HSE06 gives ZrCuGa (P-6m2) an enthalpy of formation of -0.50 eV per atom.

r2SCAN+rVV10 gives AgCuZn2 (Pmm2) a density of states within about 0.2 eV of the Fermi energy of 0.244 states/eV per atom and a mean carrier speed at the Fermi energy of 12.40 10⁵ m/s.

HSEsol gives ordered AlSb0.6As0.4 (Cm, no. 8) ((001) plane strained biaxially by +1.5%) a calculated Eg of 1.63 eV.

r2SCAN predicts that Na4BaSb2 (R-3m, no. 166) has a reciprocal of the direction-averaged inverse hole effective mass of 0.566 m_e.

HSE06 predicts that Ga3AsBi2 (P3m1) (on the lattice of Ga3AsSb2) has a density of states within about 0.2 eV of the Fermi energy of 0.038 states/eV per atom.

PBEsol gives ScSbO4 (Cmmm, no. 65) ((010) plane strained biaxially by -2%) an E_strained − E_unstrained of 17.84 meV atom⁻¹ and a mean in-plane stress σ∥ (positive = tensile) of -12.32 GPa.

PBEsol predicts that VPd2Zn (P4/mmm, no. 123) (remark: doubtful) has an electron-phonon coupling strength λ of 0.342.

r2SCAN gives cubic CaSiO3 perovskite (Pm-3m) (+4.5% biaxial strain in the (110) plane) (remark: doubtful: two programs disagree under PBEsol) a static dielectric constant of 51.9. As measured, unstrained CaSiO3 (wollastonite, P-1) has a static permittivity of 6.6 (ceramic, at 1 MHz).

SOGGA11 gives B2PAs (P-4m2) (at 8 GPa) a softest optical mode frequency at q = 0 (negative if unstable) of 231.4 cm⁻¹.

SCAN+rVV10 predicts that InNi2Sn (P4/mmm) (on the lattice of PdNi2Sn) has a magnetic moment per atom of 0.00 μB/atom.

WC predicts that NbRuPdCu (Pmmm, no. 47) (same cell size and shape as NbRuNiCu) has a density of states within about 0.2 eV of the Fermi energy of 0.266 states/eV per atom and a mean carrier speed at the Fermi energy of 4.630 10⁵ m/s.

PBEsol predicts that Hf3MoC4 (Cmmm, no. 65) has a softest optical mode frequency at q = 0 (negative if unstable) of 116.2 cm⁻¹.

HSEsol gives Mg3Hg2Te5 (R3m) a volume of 33.4 Å³/atom.

HSE06 gives BaPdSiGe2 (I4mm) (+3% biaxial strain in the (100) plane) a volume of 21.6 Å³/atom.

PBEsol predicts that ordered InAs0.875Sb0.125 (P-4m2, no. 115) has a softest optical mode frequency at q = 0 (negative if unstable) of 43.08 cm⁻¹, a mean κ_lat (T = 300 K) of 13.12 W m⁻¹ K⁻¹, a lattice thermal conductivity perpendicular to the c axis at room temperature of 12.95 W m⁻¹ K⁻¹, a lattice thermal conductivity κL along c at room temperature of 13.45 W m⁻¹ K⁻¹ and an isotopically pure lattice thermal conductivity κ_pure at room temperature, averaged over x, y and z of 13.14 W m⁻¹ K⁻¹.

rev-vdW-DF2 predicts that Sn2PtS4Se2 (C2/m, no. 12) (+1% biaxial strain in (100), no Poisson relaxation) (remark: doubtful: the gap is so narrow that the bands may be crossed or inverted) has a calculated minimum direct energy gap of 0.688 eV.